Computed values

* TiCu2BeSe4 [#121]: PET-OMAD-S (machine-learned potential) lowest zone-center optical phonon frequency (negative if imaginary) 62.05 1/cm
* NiBaO2 [#152]: rigid-ion Morse (force field) lowest zone-center optical phonon frequency (negative if imaginary) 87.77 1/cm
* ZnSiBiSb [#24]: MACE-MPA-0 (machine-learned potential) lowest zone-center optical phonon frequency (negative if imaginary) 38.19 1/cm
* Zn3Be2Mg2S7 [#8]: MACE-MPA-0 (machine-learned potential) lowest zone-center optical phonon frequency (negative if imaginary) 52.93 1/cm
* NiIr2PtGe4 [#6]: PET-OMat-S (machine-learned potential) lowest zone-center optical phonon frequency (negative if imaginary) 66.65 1/cm
* Al2Co [#225]: hybrid DFT (HSE06) lowest zone-center optical phonon frequency (negative if imaginary) 272.2 1/cm
* Ag2ZnGeSe2Te2 [C2]: PET-OMat-S (machine-learned potential) lowest zone-center optical phonon frequency (negative if imaginary) 32.00 1/cm
* HfAg3LiTe4 [#215]: DFT (r2SCAN) lowest zone-center optical phonon frequency (negative if imaginary) 34.85 1/cm
* calcium disilicide [#212], on the lattice of SrSi2: DFT-PBEsol lowest zone-center optical phonon frequency (negative if imaginary) 50.96 1/cm
* CaNaP [#216]: N12 lowest zone-center optical phonon frequency (negative if imaginary) 185.4 1/cm, direction-averaged optical dielectric constant 6.027, lowest photon energy hν with α ≥ 10 μm⁻¹ 2.191 eV, reflectance R at λ = 589 nm 28.90 %, refractive index at 589 nm 3.285, extinction coefficient at 589 nm 0.349
* alpha-tetrathiafulvalene (C6H4S4), at 4 GPa: r²SCAN+D3(BJ) lowest zone-center optical phonon frequency (negative if imaginary) 59.03 1/cm
* CB4Cl6O [R3m], at 1 GPa: HSE06+D3 lowest zone-center optical phonon frequency (negative if imaginary) 36.99 1/cm
* Zn2Rh4Sc2B [#139]: MACE-MPA-0 (machine-learned potential) lowest zone-center optical phonon frequency (negative if imaginary) 87.37 1/cm
* Al3AgNiPtZr3 [#174]: MACE-MPA-0 (machine-learned potential) lowest zone-center optical phonon frequency (negative if imaginary) 100.7 1/cm
* Ta2BaS6 [#12]: PET-OMat-S (machine-learned potential) lowest zone-center optical phonon frequency (negative if imaginary) 31.82 1/cm
* AgSbF6 [Fm-3m]: DFT-PBEsol lowest zone-center optical phonon frequency (negative if imaginary) -25.62 1/cm